{"formula": "Al₄SbPAs₂", "sg": "#6", "case": "biaxial ε_∥ = -1%, (001) plane", "xc": "HSE06@PBE", "theoretical bandgap energy [eV]": 1.12}
{"formula": "GaB3N2P2", "sg": "Pmm2", "xc": "PBE+D3(BJ)", "remark": "without LO-TO splitting", "highest Γ-point phonon frequency [cm-1]": 1414}
{"formula": "tungsten rhenium selenide (WReSe₄)", "sg": "#187", "xc": "DFT-LDA", "mean density of states in a window of roughly ±0.2 eV centred on E_F [states/eV per atom]": 0.588, "largest local magnetic moment (spin contribution) [μ_B]": 0.000}
{"formula": "Hf4NbN5", "sg": "I4/mmm", "case": "+1.2% biaxial strain in the (100) plane", "xc": "GGA-PBE", "c lattice constant [angstrom]": 22.92, "calculated density [g/cm3]": 12.47, "mean nearest-neighbour distance [angstrom]": 2.244, "minimum first-shell distance around N [angstrom]": 2.208, "d_max from N to its first coordination shell [angstrom]": 2.321, "strain along the (100) plane normal [%]": -0.833}
{"formula": "BiSbSeTe₂", "sg": "#12", "case": "biaxial ε_∥ = -1.5%, (100) plane", "xc": "PBE+D3", "cell volume per atom [Å³ per atom]": 32.3}
{"formula": "Li-Mg-Hg compound Li₂MgHg", "sg": "#225", "xc": "GGA-PBE", "mean density of states in a window of roughly ±0.2 eV centred on E_F [states/eV per atom]": 0.337, "average Fermi velocity [10⁵ m/s]": 9.872}
{"formula": "chromium nitride (CrN)", "sg": "#194", "xc": "r²SCAN", "mean density of states in a window of roughly ±0.2 eV centred on E_F [states/eV per atom]": 0.660}
{"formula": "W3MoS4Te4", "sg": "Pm", "xc": "r2SCAN+D3(BJ)", "a-axis lattice constant [angstrom]": 5.907, "b [angstrom]": 3.338, "c lattice constant [angstrom]": 13.55, "calculated density [g/cm3]": 7.997, "mean nearest-neighbour distance [angstrom]": 2.545, "angle β between the conventional lattice vectors a and c [°]": 91.45}
{"formula": "TiSiC₂", "sg": "#156", "case": "biaxial ε_∥ = -1%, (0001) plane", "xc": "DFT-LDA", "remark": "without LO-TO splitting", "highest Γ-point phonon frequency [cm-1]": 845}
{"formula": "B2 YCu", "xc": "BLYP", "cell volume per atom [Å³ per atom]": 21.3}
{"formula": "BaCaHfTiO₆", "sg": "#216", "xc": "r²SCAN", "theoretical bandgap energy [eV]": 2.98}
{"formula": "TiMoCo", "sg": "Ima2", "case": "-1.2% biaxial strain in the (100) plane", "xc": "GGA-PBEsol", "a-axis lattice constant [angstrom]": 4.846, "b [angstrom]": 5.773, "c lattice constant [angstrom]": 5.803, "calculated density [g/cm3]": 8.296, "mean nearest-neighbour distance [angstrom]": 2.467, "minimum first-shell distance around Mo [angstrom]": 2.490}
{"formula": "tungsten germanide (WGe₂)", "sg": "#139", "case": "at a pressure of 3 GPa", "xc": "GGA-PBE", "cell volume per atom [Å³ per atom]": 15.3}
{"formula": "B₃Al₂As₅", "sg": "#5", "xc": "MACE-MPA-0 (machine-learned potential)", "cell volume per atom [Å³ per atom]": 17.3}
{"formula": "NbAsO₅", "sg": "#9", "xc": "GGA-PBE", "remark": "doubtful", "direction-averaged hole mass m_h (harmonic mean) [m0]": 8.224}
{"formula": "Ga-Sn-Pb compound Ga₄Sn₃Pb", "sg": "#121", "xc": "r²SCAN", "cell volume per atom [Å³ per atom]": 23.8}